rhombohedral Ti<sub>8</sub>C<sub>5</sub> (space group R-3m, no. 166)
functional: r2SCAN with the coupling to phonons
linear specific heat coefficient γ<sub>el</sub> (r2SCAN, incl. any SOC correction): 11.06 mJ/(mol K²)

hexagonal Hf<sub>2</sub>TaB<sub>6</sub> (space group P6/mmm, no. 191)
functional: Eliashberg theory (on r2SCAN's linear response, with PBEsol's spin-orbit correction)
linear specific heat coefficient γ<sub>el</sub> (r2SCAN, incl. any SOC correction): 5.45 mJ/(mol K²)
r2SCAN superconducting critical temperature from the anisotropic Eliashberg equations with any spin–orbit coupling (SOC) correction applied: 0.4 K
λ: 0.37
superconducting transition temperature from isotropic Eliashberg theory: 0.3 K
defect-free London length λ<sub>L</sub>: 33 nm
intrinsic coherence length ξ<sub>0</sub> (r²SCAN, SOC-corrected where applicable): 3147 nm

orthorhombic CaPdIn (space group Pnma, no. 62)
functional: r2SCAN with the coupling to phonons
linear specific heat coefficient γ<sub>el</sub> (r2SCAN, incl. any SOC correction): 4.01 mJ/(mol K²)

rhombohedral Pd<sub>3</sub>S<sub>2</sub> (space group R32, no. 155)
functional: r2SCAN with the coupling to phonons
linear specific heat coefficient γ<sub>el</sub> (r2SCAN, incl. any SOC correction): 5.33 mJ/(mol K²)

RuRhGa2 (space group Fm-3m), spin-orbit: if heavy
functional: r2SCAN with the coupling to phonons
linear specific heat coefficient γ<sub>el</sub> (r2SCAN, incl. any SOC correction): 2.78 mJ/(mol K²)

orthorhombic YMg<sub>4</sub>Pd (space group Pmma, no. 51)
functional: r2SCAN with the coupling to phonons
linear specific heat coefficient γ<sub>el</sub> (r2SCAN, incl. any SOC correction): 9.43 mJ/(mol K²)

tetragonal Nb<sub>3</sub>S<sub>2</sub> (space group I4/mmm, no. 139)
functional: r2SCAN with the coupling to phonons
linear specific heat coefficient γ<sub>el</sub> (r2SCAN, incl. any SOC correction): 7.12 mJ/(mol K²)

rhombohedral Ti<sub>3</sub>NbC<sub>4</sub> (space group R-3m, no. 166)
functional: r2SCAN with the coupling to phonons
linear specific heat coefficient γ<sub>el</sub> (r2SCAN, incl. any SOC correction): 6.63 mJ/(mol K²)

orthorhombic BaPd<sub>3</sub>As (space group Imma, no. 74)
functional: r2SCAN with the coupling to phonons
linear specific heat coefficient γ<sub>el</sub> (r2SCAN, incl. any SOC correction): 4.22 mJ/(mol K²)

tetragonal BaNb<sub>5</sub>O<sub>8</sub> (space group P4/m, no. 83)
functional: r2SCAN with the coupling to phonons
linear specific heat coefficient γ<sub>el</sub> (r2SCAN, incl. any SOC correction): 5.97 mJ/(mol K²)

tetragonal Sc<sub>2</sub>O (space group I4<sub>1</sub>/amd, no. 141)
functional: r2SCAN with the coupling to phonons
linear specific heat coefficient γ<sub>el</sub> (r2SCAN, incl. any SOC correction): 3.33 mJ/(mol K²)

hexagonal Li<sub>5</sub>Sr<sub>2</sub>Al<sub>5</sub> (space group P-6m2, no. 187), spin-orbit: if heavy
functional: r2SCAN with the coupling to phonons
linear specific heat coefficient γ<sub>el</sub> (r2SCAN, incl. any SOC correction): 10.31 mJ/(mol K²)

anti-CdI2-type Ta<sub>2</sub>C
functional: Eliashberg theory (on r2SCAN's linear response, with PBEsol's spin-orbit correction)
linear specific heat coefficient γ<sub>el</sub> (r2SCAN, incl. any SOC correction): 1.68 mJ/(mol K²)
r2SCAN superconducting critical temperature from the anisotropic Eliashberg equations with any spin–orbit coupling (SOC) correction applied: 0.0 K
λ: 0.18
superconducting transition temperature from isotropic Eliashberg theory: 0.0 K
λ⟨ω²⟩ (r2SCAN, with any SOC correction): 245 meV²
logarithmic moment ω<sub>log</sub> of the Eliashberg spectral function at the r2SCAN level, after any spin-orbit correction: 20.9 meV
lab value: superconducting temperature = 3.26 K

KPt2Ge2 (space group C2/c)
functional: Eliashberg theory (on r2SCAN's linear response, with PBEsol's spin-orbit correction)
linear specific heat coefficient γ<sub>el</sub> (r2SCAN, incl. any SOC correction): 5.01 mJ/(mol K²)
r2SCAN superconducting critical temperature from the anisotropic Eliashberg equations with any spin–orbit coupling (SOC) correction applied: 0.4 K
λ: 0.454
r2SCAN superconducting transition temperature from isotropic Eliashberg theory including any spin-orbit correction: 0.4 K
clean-limit London penetration depth (r2SCAN, with any spin-orbit correction): 78 nm
intrinsic coherence length ξ<sub>0</sub> (r²SCAN, SOC-corrected where applicable): 1261 nm

Sr4Ga3Ge (space group Pmm2)
functional: r2SCAN with the coupling to phonons
linear specific heat coefficient γ<sub>el</sub> (r2SCAN, incl. any SOC correction): 19.59 mJ/(mol K²)

hexagonal ZrP (space group P6<sub>3</sub>/mmc, no. 194)
functional: r2SCAN with the coupling to phonons
linear specific heat coefficient γ<sub>el</sub> (r2SCAN, incl. any SOC correction): 1.92 mJ/(mol K²)

tetragonal Zr<sub>2</sub>GeAsTe<sub>2</sub> (space group P-4m2, no. 115)
functional: Eliashberg theory (on r2SCAN's linear response, with PBEsol's spin-orbit correction)
linear specific heat coefficient γ<sub>el</sub> (r2SCAN, incl. any SOC correction): 4.49 mJ/(mol K²)
r2SCAN superconducting critical temperature from the anisotropic Eliashberg equations with any spin–orbit coupling (SOC) correction applied: 0.0 K
λ: 0.22
r2SCAN superconducting transition temperature from isotropic Eliashberg theory including any spin-orbit correction: 0.0 K
λ⟨ω²⟩ (r2SCAN, with any SOC correction): 97 meV²
logarithmic moment ω<sub>log</sub> of the Eliashberg spectral function at the r2SCAN level, after any spin-orbit correction: 18.3 meV

hexagonal ZrNbGa (space group P6<sub>3</sub>/mmc, no. 194), spin-orbit: if heavy
functional: r2SCAN with the coupling to phonons
linear specific heat coefficient γ<sub>el</sub> (r2SCAN, incl. any SOC correction): 4.17 mJ/(mol K²)

orthorhombic NbPt<sub>2</sub> (space group Immm, no. 71)
functional: Eliashberg theory (on r2SCAN's linear response, with PBEsol's spin-orbit correction)
linear specific heat coefficient γ<sub>el</sub> (r2SCAN, incl. any SOC correction): 5.42 mJ/(mol K²)
r2SCAN superconducting critical temperature from the anisotropic Eliashberg equations with any spin–orbit coupling (SOC) correction applied: 0.8 K
λ: 0.44
r2SCAN superconducting transition temperature from isotropic Eliashberg theory including any spin-orbit correction: 0.6 K
clean-limit London penetration depth (r2SCAN, with any spin-orbit correction): 39 nm
intrinsic coherence length ξ<sub>0</sub> (r²SCAN, SOC-corrected where applicable): 1021 nm

orthorhombic ScGe<sub>2</sub> (space group Cmcm, no. 63)
functional: r2SCAN with the coupling to phonons
linear specific heat coefficient γ<sub>el</sub> (r2SCAN, incl. any SOC correction): 3.91 mJ/(mol K²)

orthorhombic Ca<sub>3</sub>Cu<sub>3</sub>Ga<sub>8</sub> (space group Immm, no. 71)
functional: r2SCAN with the coupling to phonons
linear specific heat coefficient γ<sub>el</sub> (r2SCAN, incl. any SOC correction): 10.53 mJ/(mol K²)

tetragonal Mo<sub>2</sub>Si (space group I4/mcm, no. 140)
functional: r2SCAN with the coupling to phonons
linear specific heat coefficient γ<sub>el</sub> (r2SCAN, incl. any SOC correction): 7.90 mJ/(mol K²)

monoclinic ScZr<sub>5</sub>N<sub>6</sub> (space group C2/m, no. 12)
functional: r2SCAN with the coupling to phonons
linear specific heat coefficient γ<sub>el</sub> (r2SCAN, incl. any SOC correction): 13.51 mJ/(mol K²)

CaPd5 (space group P6/mmm)
functional: r2SCAN with the coupling to phonons
linear specific heat coefficient γ<sub>el</sub> (r2SCAN, incl. any SOC correction): 17.67 mJ/(mol K²)

ZrNbSi (space group I4/mmm), spin-orbit: if heavy
functional: r2SCAN with the coupling to phonons
linear specific heat coefficient γ<sub>el</sub> (r2SCAN, incl. any SOC correction): 4.31 mJ/(mol K²)

rhombohedral LuNbC<sub>2</sub> (space group R-3m, no. 166)
functional: Eliashberg theory (on r2SCAN's linear response, with PBEsol's spin-orbit correction)
linear specific heat coefficient γ<sub>el</sub> (r2SCAN, incl. any SOC correction): 1.74 mJ/(mol K²)
r2SCAN superconducting critical temperature from the anisotropic Eliashberg equations with any spin–orbit coupling (SOC) correction applied: 0.0 K
λ: 0.32
superconducting transition temperature from isotropic Eliashberg theory: 0.0 K
λ⟨ω²⟩ (r2SCAN, with any SOC correction): 522 meV²
logarithmic moment ω<sub>log</sub> of the Eliashberg spectral function at the r2SCAN level, after any spin-orbit correction: 27.0 meV

orthorhombic Dy<sub>4</sub>GaS<sub>2</sub> (space group Cmcm, no. 63)
functional: r2SCAN with the coupling to phonons
linear specific heat coefficient γ<sub>el</sub> (r2SCAN, incl. any SOC correction): 13.81 mJ/(mol K²)

hexagonal Ti<sub>3</sub>Nb<sub>2</sub>Ge<sub>3</sub> (space group P6<sub>3</sub>/mcm, no. 193)
functional: r2SCAN with the coupling to phonons
linear specific heat coefficient γ<sub>el</sub> (r2SCAN, incl. any SOC correction): 17.21 mJ/(mol K²)

hexagonal Ti<sub>2</sub>ZnC (space group P6<sub>3</sub>/mmc, no. 194)
functional: r2SCAN with the coupling to phonons
linear specific heat coefficient γ<sub>el</sub> (r2SCAN, incl. any SOC correction): 6.67 mJ/(mol K²)

tetragonal Sc<sub>2</sub>Ni<sub>2</sub>Zn (space group P4/m, no. 83), spin-orbit: if heavy
functional: r2SCAN with the coupling to phonons
linear specific heat coefficient γ<sub>el</sub> (r2SCAN, incl. any SOC correction): 11.79 mJ/(mol K²)

cubic CaTl<sub>3</sub> (space group Pm-3m, no. 221)
functional: Eliashberg theory (on r2SCAN's linear response, with PBEsol's spin-orbit correction)
linear specific heat coefficient γ<sub>el</sub> (r2SCAN, incl. any SOC correction): 5.17 mJ/(mol K²)
r2SCAN superconducting critical temperature from the anisotropic Eliashberg equations with any spin–orbit coupling (SOC) correction applied: 0.9 K
electron-phonon coupling strength from r²SCAN with any correction for spin-orbit interaction: 0.60
r2SCAN superconducting transition temperature from isotropic Eliashberg theory including any spin-orbit correction: 0.9 K
clean-limit London penetration depth (r2SCAN, with any spin-orbit correction): 44 nm
intrinsic coherence length ξ<sub>0</sub> (r²SCAN, SOC-corrected where applicable): 975 nm

trigonal AgAl<sub>8</sub> (space group P-3m1, no. 164), spin-orbit: if heavy
functional: r2SCAN with the coupling to phonons
linear specific heat coefficient γ<sub>el</sub> (r2SCAN, incl. any SOC correction): 8.24 mJ/(mol K²)